Simulation summary

compound; case; theory; remark; result
dehydrated amorphous SiO2 with strained, exposed Si sites and 1.4 free OH/nm²; "C atom (bonded to H, C and N; one of 2 alike) of intact adsorbed 1,3-dimethylimidazol-2-ylidene, surface concentration Γ = 0.69 nm⁻²"; HSE06 ΔSCF on r²SCAN+rVV10 geometries; "not checked against measurements; one small patch, and a learned potential made the glass; the surface is metastable, as it has a lower form"; core-level C 1s binding-energy shift (relative to C bonded to H, C and N in gaseous IMe) 1.50 eV
bare Ru(0001); C atom (bonded to 3 C and Pt) of intact adsorbed Pt(MeCp)Me3, coverage 0.99 per nm²; PBEsol ΔSCF on r²SCAN+rVV10 geometries; "not checked against measurements; partly dissociated, with a bond stretched by over 18%; at best metastable, as a reacted form is lower"; core-level C 1s binding-energy shift (relative to C bonded to 3 C and Pt in gaseous Pt(MeCp)Me3, after adding the adsorbate-free surface's work function) -0.91 eV